First-principles data

crystal  case  theory  result
second transition state in the aqueous cleavage of the Sn-O bond of Sn(OH)3-OSn(OH)2CH3 (a cluster model of a tin-oxo resist) by HF2⁻  3 further explicit waters, etchant at 1 mol/L, a path on which the metal first binds the new group; at this point: Sn-F forms  B3LYP-D4/C-PCM  length of the Sn–O bond to the leaving group 2.114 Å; imaginary frequency magnitude 87 cm⁻¹; d(Sn–F) of the forming bond 2.939 Å; ∠(incoming group···central atom–leaving group) 74 degrees
second intermediate in the aqueous cleavage of the Sn-O bond of Sn(OH)3-OZn(OH)(H2O)2 (a cluster model of an oxide of In, Ga, Zn or Sn, such as IGZO or ITO) by oxalic acid  3 further explicit waters, etchant at 1 mol/L, a path on which the metal first binds the new group; at this point: with the bond whole and a new group other than water on the metal  B3LYP-D4/C-PCM  length of the Sn–O bond to the leaving group 2.069 Å